With PET-OMat-S (machine-learned potential), we obtain for rhombohedral AlLaO$_{3}$ an energy relative to the I4/mcm structure of -0.43 meV/atom.